Computed values

At the rev-vdW-DF2 level, Hf3S3SeTe2 (space group P31m) shows a volume of 25 Å3/atom. According to r²SCAN, Cs2CaCd2Se4 (space group C2/m) has a volume of 32 Å3/atom. At the MACE-MPA-0 (machine-learned potential) level, Al2AsSb (space group I-42d) shows a volume of 26 Å3/atom. At the GGA-PBEsol level, Sr2PtH4 (space group I4/mmm) (+2% biaxial strain in the (001) plane, other dimensions held) shows a theoretical band gap of 1.2 eV. According to GGA-PBEsol, InAl4P4Sb (space group R3m) (+3% uniaxial strain along [11-20]) has a lowest optical phonon frequency at Γ (imaginary shown as negative) of 38.66 cm⁻¹. At the GGA-PBEsol level, InCdVBr6 (space group P312) shows a magnetic moment of 0.2 Bohr magnetons per atom. According to mBEEF, Ti6PdIn (space group Pm-3) has a formation energy of -0.3 eV per atom. According to GGA-PBEsol, AuCu5In2 (space group I4/mmm) has a volume of 14 Å3/atom.